Within HSE06 hybrid DFT, Cu2MgSiSe3S (space group Cm) is found to have a net magnetization of 0.00 Bohr magnetons per atom.
BaHgS2 (space group Pmc21) was studied in r²SCANh, where its net magnetization equals 0.00 Bohr magnetons per atom.
Within r²SCAN+rVV10, Pd6SnBi2 (space group Pnma) is found to have a net magnetization of 0.00 Bohr magnetons per atom.
Within r2SCAN meta-GGA, monoclinic yttrium oxytungstate is found to have a net magnetization of 0.00 Bohr magnetons per atom.
hafnium disilicide (space group Fddd) was studied in r2SCAN meta-GGA, where its net magnetization equals 0.00 Bohr magnetons per atom.
Within vdW-DF-cx, SiSeS (space group P21/c) is found to have a net magnetization of 0.00 Bohr magnetons per atom.
TaWB (space group P4/mbm) was studied in r2SCAN meta-GGA, where its net magnetization equals 0.00 Bohr magnetons per atom.
calcium indate (space group Pnma) was studied in r²SCANh, where its net magnetization equals 0.00 Bohr magnetons per atom.
Within r²SCAN+rVV10, MgAl2Si2O8 (space group P-1) is found to have a net magnetization of 0.00 Bohr magnetons per atom.
Ce5V2O12 (space group C2/m) was studied in r²SCAN+U, where its net magnetization equals 0.32 Bohr magnetons per atom.
Within HSE06+D3, alpha-KNO3 (space group Pnma) is found to have a net magnetization of 0.00 Bohr magnetons per atom.
Within HSE06 hybrid DFT, HfTi3Sn4O12 (space group I4mm) is found to have a net magnetization of 0.00 Bohr magnetons per atom.
chromium uranate (space group Pbcn) was studied in r²SCAN+U, where its net magnetization equals 0.67 Bohr magnetons per atom.
AlGeTe (space group R-3m) was studied in r2SCAN meta-GGA, where its net magnetization equals 0.00 Bohr magnetons per atom.
Ra8In8O19 (space group Cm) was studied in r2SCAN meta-GGA, where its net magnetization equals 0.00 Bohr magnetons per atom.
hafnium monosulfide (space group P4/nmm) was studied in r2SCAN meta-GGA, where its net magnetization equals 0.00 Bohr magnetons per atom.